cobalt rhodium nickel phosphide (Co2RhNiP2) (P-62m, No. 189) was studied in PBEsol, where its net moment equals 0.1 μB per atom.

Within r2SCAN, Mn3Ni3SbP2 (P-6, No. 174) is found to have a net moment of 1.2 μB per atom.

Li3Cr2Zn3 intermetallic (P4mm, No. 99) (+0.5% (001) biaxial strain) was studied in PBE, where its net moment equals 0.9 μB per atom.

MnCoPt4Al2 intermetallic (R-3m, No. 166) was studied in PBEsol, where its net moment equals 0.7 μB per atom.

Within r2SCAN, TiNb2MoCo8 intermetallic (P-4m2, No. 115) (+1% (100) biaxial strain) (remark: doubtful) is found to have a net moment of 1.1 μB per atom.

Within PBEsol, SrPbCrNbO6 (F-43m) is found to have a net moment of 0.3 μB per atom.

Na2MnZnBi2 intermetallic (P-4m2, No. 115) was studied in PBE, where its net moment equals 0.0 μB per atom.

ThCo3 intermetallic (R-3m, No. 166) (+0.5% (0001) biaxial strain) was studied in optB88-vdW, where its net moment equals 0.1 μB per atom.

Within r2SCAN, RbFe2S3 (Cmcm) (-0.8% uniaxial strain along [100]) is found to have a net moment of 0.8 μB per atom.

Within AM05+U, strontium ruthenium oxide (Sr3Ru2O7) (I4/mmm, No. 139) is found to have a net moment of 0.3 μB per atom.

RbCoF3 (Pm-3m) was studied in SCAN, where its net moment equals 0.0 μB per atom.

Within PBE, MnFe2Ni2 intermetallic (P4/mmm, No. 123) (remark: doubtful) is found to have a net moment of 1.2 μB per atom.